Relaxed structures from a DFT study of one In atom on free-standing pristine monolayer 1H-WSe2, at 4% biaxial tension

They can include metastable forms and reference structures, such as a clean host or a free molecule. Learned potentials proposed many of the starting structures, and made any amorphous part.

A slab (InSe54W27, net moment 1 μB), relaxed in r2SCAN+rVV10:
82
Lattice="15.4402 8.9144 0 -15.4402 8.9144 0 0 0 17" pbc="T T F"
Se -1.714 0.99 5.83
Se 1.724 0.997 5.797
Se -6.866 3.964 5.795
Se -3.436 3.96 5.799
Se 0.006 3.963 5.796
Se 3.435 3.966 5.794
Se 6.865 3.965 5.793
Se -12.008 6.939 5.799
Se -8.578 6.933 5.789
Se -5.148 6.931 5.789
Se -1.714 6.927 5.795
Se 1.716 6.936 5.79
Se 5.144 6.936 5.79
Se 8.572 6.938 5.795
Se 12.007 6.933 5.829
Se -10.29 9.907 5.792
Se -6.863 9.903 5.788
Se -3.432 9.898 5.793
Se -0.002 9.901 5.794
Se 3.429 9.907 5.79
Se 6.857 9.91 5.794
Se 10.284 9.91 5.796
Se -5.146 12.871 5.797
Se -1.717 12.865 5.797
Se 1.711 12.873 5.797
Se 5.141 12.88 5.794
Se -0.002 15.847 5.83
W 0.029 1.994 7.422
W 3.441 1.987 7.416
W -1.713 4.948 7.416
W -8.581 4.955 7.411
W -5.152 4.957 7.414
W 1.719 4.959 7.413
W 5.149 4.958 7.411
W 8.578 4.956 7.414
W -13.704 7.945 7.423
W -10.285 7.926 7.412
W -6.861 7.923 7.408
W -3.434 7.918 7.41
W 0.001 7.921 7.412
W 3.43 7.926 7.409
W 6.854 7.926 7.412
W 10.266 7.943 7.421
W 13.724 7.922 7.447
W -8.574 10.896 7.409
W -5.151 10.886 7.411
W -1.718 10.884 7.417
W 1.716 10.891 7.414
W 5.142 10.898 7.411
W 8.569 10.901 7.418
W 11.98 10.903 7.423
W -3.428 13.836 7.421
W -0.006 13.836 7.424
W 3.426 13.868 7.417
Se -1.714 1.035 9.032
Se 1.738 1.005 9.046
Se -6.869 3.97 9.032
Se -3.441 3.974 9.035
Se 0.011 3.977 9.037
Se 3.438 3.971 9.031
Se 6.862 3.963 9.028
Se -11.992 6.937 9.034
Se -8.574 6.935 9.03
Se -5.15 6.936 9.03
Se -1.716 6.932 9.03
Se 1.718 6.938 9.031
Se 5.141 6.936 9.031
Se 8.558 6.935 9.035
Se 11.965 6.909 9.03
Se -10.283 9.908 9.031
Se -6.865 9.9 9.029
Se -3.437 9.893 9.031
Se 0.001 9.896 9.033
Se 3.431 9.904 9.031
Se 6.851 9.909 9.032
Se 10.27 9.916 9.046
Se -1.718 12.85 9.046
Se -5.156 12.859 9.033
Se 1.721 12.862 9.037
Se 5.145 12.878 9.03
Se 0.038 15.825 9.034
In 13.714 7.921 11.212

A slab (InSe54W27, net moment 1 μB), relaxed in r2SCAN+rVV10:
82
Lattice="15.4402 8.9144 0 -15.4402 8.9144 0 0 0 17" pbc="T T F"
Se -3.443 3.943 5.754
Se -0.011 3.944 5.771
Se 3.439 3.944 5.771
Se -8.584 6.909 5.755
Se -5.155 6.914 5.754
Se -1.727 6.915 5.755
Se 1.715 6.912 5.755
Se 5.156 6.915 5.755
Se 8.584 6.914 5.754
Se -13.726 9.868 5.773
Se -10.292 9.879 5.758
Se -6.866 9.885 5.754
Se -3.436 9.883 5.751
Se -0.003 9.877 5.754
Se 3.432 9.877 5.755
Se 6.865 9.883 5.752
Se 10.295 9.885 5.754
Se 13.72 9.879 5.758
Se -1.717 12.847 5.752
Se 1.715 12.843 5.754
Se 5.146 12.847 5.752
Se -8.568 12.858 5.754
Se -5.144 12.855 5.752
Se 8.573 12.855 5.752
Se -3.427 15.824 5.755
Se 0 15.811 5.753
Se 3.429 15.811 5.753
W -0.014 1.95 7.377
W -5.157 4.934 7.374
W -1.744 4.944 7.375
W 1.715 4.946 7.377
W 5.173 4.943 7.375
W -10.301 7.894 7.375
W -6.868 7.904 7.373
W -3.441 7.907 7.374
W -0.005 7.898 7.375
W 3.434 7.898 7.375
W 6.87 7.907 7.374
W 10.297 7.904 7.373
W -11.997 10.865 7.377
W -8.576 10.876 7.375
W -5.149 10.874 7.372
W -1.72 10.868 7.372
W 1.715 10.865 7.373
W 5.149 10.869 7.372
W 8.577 10.874 7.372
W 12.005 10.876 7.375
W -6.854 13.848 7.374
W -3.429 13.841 7.372
W -0.002 13.832 7.374
W 3.431 13.832 7.374
W 6.858 13.841 7.372
W -1.71 16.809 7.375
W 1.714 16.779 7.375
Se -3.451 3.943 8.994
Se -0.014 3.947 8.98
Se 3.443 3.947 8.98
Se -8.582 6.907 8.99
Se -5.156 6.915 8.992
Se -1.731 6.922 8.994
Se 1.714 6.92 8.998
Se 5.16 6.922 8.993
Se 8.585 6.915 8.992
Se -13.726 9.863 8.978
Se -10.285 9.875 8.996
Se -6.862 9.884 8.992
Se -3.437 9.885 8.992
Se -0.004 9.88 8.991
Se 3.433 9.88 8.991
Se 6.866 9.885 8.992
Se 10.291 9.884 8.992
Se 13.714 9.875 8.996
Se -1.719 12.846 8.992
Se 1.714 12.842 8.992
Se 5.148 12.846 8.992
Se -8.56 12.857 8.994
Se -5.142 12.854 8.991
Se 8.571 12.854 8.992
Se -3.43 15.821 8.99
Se -0.005 15.804 8.996
Se 3.434 15.804 8.996
In 1.713 2.943 11.249

A slab (InSe54W27, net moment 1 μB), relaxed in r2SCAN+rVV10:
82
Lattice="15.4402 8.9144 0 -15.4402 8.9144 0 0 0 17" pbc="T T F"
Se 3.428 4.256 6.785
Se -8.318 6.79 6.793
Se -0.504 15.598 6.755
Se 1.773 1.271 6.886
Se -3.393 3.917 6.877
Se 6.802 3.95 6.875
Se 0.004 4.072 6.862
Se 11.779 6.839 6.854
Se -11.662 6.865 6.851
Se -5.076 6.868 6.868
Se -1.715 6.942 6.867
Se 8.483 6.908 6.867
Se 1.686 7.047 6.866
Se 5.127 7.024 6.869
Se -3.512 9.837 6.863
Se 13.75 9.846 6.916
Se -10.374 9.883 6.917
Se -6.908 9.863 6.876
Se -0.053 9.921 6.876
Se 6.872 9.908 6.865
Se 10.299 9.862 6.875
Se 3.416 9.954 6.88
Se -1.904 12.726 6.854
Se -5.264 12.809 6.875
Se 5.213 12.838 6.872
Se 8.655 12.796 6.87
Se 1.668 12.864 6.89
W -0.021 2.142 8.5
W 3.419 2.47 8.5
W -8.459 4.888 8.5
W -5.093 4.894 8.5
W 8.488 4.928 8.5
W -1.712 4.981 8.5
W 1.72 5.101 8.5
W 5.13 5.059 8.5
W -9.868 7.71 8.5
W 13.44 7.795 8.5
W -6.771 7.859 8.5
W -3.424 7.887 8.5
W 10.176 7.878 8.5
W -0.034 7.965 8.5
W 3.408 7.994 8.5
W 6.832 7.957 8.5
W -12.21 8.818 8.5
W -5.216 10.831 8.5
W -1.832 10.811 8.5
W 8.602 10.845 8.5
W -8.612 10.884 8.5
W 1.671 10.907 8.5
W 5.177 10.89 8.5
W 12.02 10.851 8.5
W -0.235 13.657 8.5
W -3.578 13.78 8.5
W 3.496 13.772 8.5
In 1.314 16.006 8.5
Se 1.773 1.271 10.114
Se -3.393 3.917 10.123
Se 6.802 3.95 10.124
Se 0.004 4.072 10.138
Se 11.779 6.839 10.146
Se -11.662 6.865 10.149
Se -5.076 6.869 10.132
Se -1.715 6.943 10.133
Se 8.483 6.908 10.132
Se 1.686 7.047 10.134
Se 5.127 7.024 10.131
Se -3.512 9.837 10.137
Se 13.75 9.846 10.084
Se -10.374 9.883 10.083
Se -6.908 9.863 10.124
Se -0.053 9.921 10.124
Se 6.872 9.908 10.135
Se 10.299 9.862 10.125
Se 3.416 9.954 10.119
Se -1.904 12.726 10.146
Se -5.264 12.809 10.125
Se 5.213 12.838 10.127
Se 8.655 12.796 10.13
Se 1.668 12.864 10.11
Se 3.428 4.256 10.215
Se -8.318 6.79 10.207
Se -0.504 15.598 10.245

A slab (InSe54W27, net moment 1 μB), relaxed in r2SCAN+rVV10:
82
Lattice="15.4402 8.9144 0 -15.4402 8.9144 0 0 0 17" pbc="T T F"
Se -13.252 9.728 6.27
Se 13.323 9.744 6.272
Se -3.557 3.952 6.398
Se -1.717 7.122 6.4
Se -3.522 15.755 6.444
Se 0.02 15.763 6.42
Se -8.524 6.881 6.507
Se -5.154 6.928 6.495
Se 8.524 6.896 6.516
Se -10.119 9.843 6.49
Se -6.82 9.882 6.509
Se 0.017 9.923 6.522
Se 3.428 9.891 6.532
Se 6.817 9.865 6.52
Se 10.138 9.853 6.456
Se -3.441 9.965 6.476
Se 1.744 12.842 6.497
Se 5.185 12.821 6.507
Se -8.598 12.859 6.549
Se -5.183 12.857 6.495
Se -1.73 12.865 6.481
Se 8.572 12.867 6.514
Se 3.563 15.718 6.453
Se 5.114 6.911 6.558
Se 3.374 3.967 6.658
Se 1.717 6.896 6.652
Se -0.036 4.033 6.893
In 0.075 1.142 7.615
W -1.998 5.168 7.975
W -1.788 16.715 8.02
W 1.842 16.678 8.027
W -5.123 4.931 8.117
W -10.222 7.863 8.121
W -6.836 7.903 8.133
W 10.252 7.894 8.106
W -3.454 7.998 8.086
W -11.784 10.819 8.127
W -5.137 10.9 8.13
W -1.724 10.916 8.117
W 1.724 10.901 8.144
W 8.526 10.868 8.128
W 11.819 10.873 8.058
W -6.867 13.841 8.143
W -3.467 13.835 8.108
W 0.006 13.846 8.086
W 3.485 13.808 8.121
W 6.878 13.831 8.142
W 5.151 4.943 8.197
W 6.836 7.9 8.158
W -0.028 7.975 8.165
W 3.443 7.962 8.191
W -8.503 10.849 8.152
W 5.143 10.877 8.152
W 1.725 5.015 8.414
W -0.799 3.253 9.16
Se -13.52 9.8 9.649
Se -5.117 6.929 9.732
Se -1.789 6.996 9.717
Se -3.427 9.934 9.748
Se 10.206 9.864 9.736
Se 13.523 9.883 9.685
Se -1.716 12.892 9.726
Se 1.716 12.887 9.739
Se -3.453 15.813 9.714
Se 0.018 15.841 9.656
Se 3.487 15.778 9.731
Se 3.546 3.846 9.822
Se -3.372 3.879 9.799
Se -8.535 6.891 9.76
Se 5.147 6.933 9.809
Se 8.571 6.909 9.757
Se 1.719 7.103 9.845
Se -10.161 9.816 9.782
Se -6.804 9.873 9.771
Se 3.431 9.944 9.795
Se 6.844 9.883 9.776
Se -0.021 9.958 9.765
Se -8.545 12.844 9.78
Se 5.17 12.847 9.773
Se -5.149 12.865 9.761
Se 8.602 12.856 9.753
Se 0.564 4.305 10.73

A slab (InSe54W27, net moment 1 μB), relaxed in r2SCAN+rVV10:
82
Lattice="15.4402 8.9144 0 -15.4402 8.9144 0 0 0 17" pbc="T T F"
Se -1.714 7.229 6.786
Se -13.222 9.655 6.755
Se 10.031 9.762 6.794
Se -3.352 3.941 6.917
Se 3.404 3.904 6.916
Se -0.059 4.243 6.886
Se -8.462 6.867 6.875
Se -5.088 6.922 6.876
Se 5.107 6.889 6.877
Se 8.499 6.854 6.87
Se 11.941 6.896 6.873
Se 1.71 7.044 6.863
Se -10.066 9.81 6.855
Se 6.789 9.84 6.869
Se 13.376 9.837 6.852
Se -6.77 9.879 6.868
Se 3.429 9.914 6.867
Se -3.414 9.996 6.87
Se 0.028 10.019 6.867
Se -8.585 12.833 6.875
Se 5.225 12.809 6.864
Se 8.622 12.835 6.877
Se -5.158 12.88 6.866
Se -1.702 12.925 6.881
Se 1.767 12.892 6.876
Se 3.618 15.697 6.855
Se 0.046 15.835 6.89
In 0.401 1.151 8.498
W -1.516 2.876 8.5
W -5.114 4.941 8.5
W 5.134 4.909 8.501
W 1.736 5.114 8.5
W -1.704 5.442 8.5
W -10.149 7.837 8.501
W -6.775 7.9 8.501
W 6.807 7.866 8.501
W 10.173 7.86 8.501
W -3.417 8.032 8.5
W 3.426 7.953 8.5
W -0.007 8.072 8.5
W 11.582 10.682 8.5
W -11.727 10.768 8.501
W -8.462 10.85 8.501
W 8.485 10.831 8.501
W -5.118 10.929 8.501
W 1.748 10.937 8.501
W 5.138 10.859 8.501
W -1.695 10.966 8.501
W -6.888 13.817 8.501
W 3.545 13.783 8.501
W 6.929 13.804 8.501
W -3.463 13.862 8.501
W 0.042 13.879 8.501
W 1.948 16.629 8.501
W -1.782 16.744 8.5
Se -3.352 3.941 10.084
Se 3.404 3.904 10.085
Se -0.058 4.243 10.114
Se -8.462 6.867 10.126
Se -5.088 6.922 10.125
Se 5.107 6.889 10.124
Se 8.499 6.853 10.131
Se 11.941 6.896 10.128
Se 1.71 7.044 10.138
Se -10.066 9.81 10.147
Se 6.789 9.84 10.132
Se 13.376 9.837 10.148
Se -6.77 9.879 10.133
Se 3.429 9.914 10.134
Se -3.414 9.996 10.132
Se 0.028 10.019 10.134
Se -8.585 12.833 10.126
Se 5.225 12.809 10.138
Se 8.622 12.835 10.124
Se -5.158 12.88 10.136
Se -1.702 12.926 10.12
Se 1.766 12.892 10.125
Se 3.618 15.698 10.147
Se 0.046 15.835 10.111
Se -1.714 7.228 10.215
Se -13.223 9.656 10.245
Se 10.032 9.762 10.207

A slab (InSe54W27, net moment 1 μB), relaxed in r2SCAN+rVV10:
82
Lattice="15.4402 8.9144 0 -15.4402 8.9144 0 0 0 17" pbc="T T F"
In 0.151 1.896 5.819
Se -13.405 9.719 7.54
Se 3.441 3.984 7.794
Se -8.496 6.886 7.824
Se 5.139 6.932 7.833
Se 8.528 6.871 7.838
Se 1.741 7.042 7.825
Se -1.693 7.125 7.781
Se 10.139 9.789 7.781
Se -10.171 9.857 7.772
Se -6.813 9.855 7.825
Se -3.423 9.935 7.845
Se 3.452 9.943 7.828
Se 6.84 9.882 7.845
Se 0.028 9.978 7.838
Se -8.575 12.835 7.819
Se -5.17 12.838 7.828
Se -1.718 12.882 7.832
Se 1.752 12.893 7.818
Se 5.214 12.857 7.826
Se -3.513 15.77 7.825
Se -0.013 15.828 7.794
Se 3.534 15.765 7.772
Se -6.779 3.932 7.858
Se -3.243 3.852 7.942
Se 0.04 4.137 7.893
Se -5.08 6.875 7.859
Se 13.594 9.781 7.893
W -11.925 10.864 9.328
W 1.786 16.78 9.328
W 5.148 4.927 9.433
W -10.233 7.888 9.409
W -8.529 10.848 9.436
W 3.496 13.847 9.436
W 0.022 13.877 9.432
W -1.285 2.723 9.548
W -8.516 4.919 9.459
W -5.049 4.895 9.485
W 1.812 5.099 9.464
W -1.628 5.319 9.497
W -6.803 7.887 9.46
W 6.84 7.893 9.462
W 10.22 7.863 9.469
W -3.403 7.965 9.475
W 0.015 8.018 9.47
W 3.447 7.979 9.458
W 11.735 10.635 9.496
W -5.148 10.882 9.462
W -1.702 10.929 9.462
W 1.751 10.942 9.455
W 5.157 10.902 9.462
W 8.556 10.85 9.474
W -6.885 13.813 9.455
W -3.471 13.825 9.457
W -1.796 16.68 9.464
Se 1.586 1.065 10.675
Se 3.438 3.9 11.023
Se -11.977 6.937 11.018
Se -10.282 9.875 11.018
Se 0.056 15.871 11.023
Se -6.801 3.938 11.09
Se -3.254 3.858 11.064
Se 0.04 4.202 11.136
Se -8.539 6.911 11.064
Se -5.096 6.891 11.09
Se 5.131 6.906 11.071
Se 8.521 6.859 11.087
Se 1.755 7.038 11.102
Se 13.537 9.748 11.136
Se -6.842 9.864 11.084
Se -3.426 9.948 11.09
Se 3.448 9.945 11.09
Se 6.827 9.877 11.089
Se 0.035 9.991 11.087
Se -8.597 12.825 11.065
Se -5.173 12.841 11.089
Se -1.7 12.903 11.071
Se 1.75 12.918 11.065
Se 5.192 12.879 11.083
Se -3.503 15.76 11.102
Se -1.694 7.147 11.181
Se 10.119 9.778 11.18

A slab (InSe54W27, net moment 1 μB), relaxed in r2SCAN+rVV10:
82
Lattice="15.4402 8.9144 0 -15.4402 8.9144 0 0 0 17" pbc="T T F"
Se -1.728 1.003 5.773
Se 1.725 1.002 5.771
Se -6.871 3.973 5.754
Se -3.444 3.974 5.753
Se -0.001 3.971 5.758
Se 3.44 3.975 5.754
Se 6.869 3.972 5.754
Se -12.008 6.938 5.756
Se -8.582 6.943 5.754
Se -5.152 6.942 5.752
Se -1.719 6.935 5.755
Se 1.717 6.936 5.754
Se 5.15 6.942 5.752
Se 8.579 6.944 5.755
Se 12.005 6.938 5.758
Se -10.284 9.917 5.755
Se -6.859 9.914 5.751
Se -3.432 9.906 5.752
Se 0 9.902 5.754
Se 3.43 9.907 5.752
Se 6.857 9.913 5.752
Se 10.282 9.918 5.753
Se -5.143 12.882 5.754
Se -1.717 12.871 5.754
Se 1.714 12.871 5.755
Se 5.141 12.883 5.754
Se 0 15.843 5.771
W -3.463 2.005 7.375
W 0 2.002 7.377
W 3.457 2.004 7.375
W -8.584 4.962 7.372
W -5.156 4.965 7.374
W -1.725 4.956 7.375
W 1.721 4.959 7.375
W 5.155 4.964 7.374
W 8.583 4.961 7.372
W -13.711 7.922 7.377
W -10.294 7.934 7.375
W -6.864 7.934 7.372
W -3.435 7.928 7.372
W 0 7.924 7.373
W 3.432 7.928 7.372
W 6.861 7.934 7.372
W 10.291 7.938 7.375
W 13.712 7.922 7.377
W -8.568 10.906 7.374
W -5.145 10.901 7.372
W -1.717 10.891 7.374
W 1.716 10.891 7.374
W 5.142 10.901 7.372
W 8.567 10.906 7.374
W -0.002 13.842 7.376
W -3.429 13.868 7.375
W 3.427 13.871 7.375
Se -1.732 1.006 8.978
Se 1.729 1.004 8.98
Se -6.873 3.974 8.992
Se -3.447 3.981 8.996
Se -0.001 3.979 8.996
Se 3.444 3.982 8.994
Se 6.871 3.973 8.992
Se -12 6.934 8.998
Se -8.578 6.942 8.991
Se -5.152 6.945 8.992
Se -1.72 6.939 8.99
Se 1.718 6.939 8.992
Se 5.15 6.944 8.991
Se 8.576 6.943 8.99
Se 11.998 6.934 8.996
Se -10.276 9.917 8.993
Se -6.857 9.913 8.992
Se -3.434 9.905 8.991
Se 0 9.901 8.992
Se 3.432 9.905 8.992
Se 6.855 9.912 8.992
Se 10.273 9.918 8.995
Se -5.146 12.88 8.992
Se -1.722 12.864 8.994
Se 1.719 12.864 8.994
Se 5.144 12.881 8.991
Se 0 15.838 8.98
In -0.008 0.01 11.249
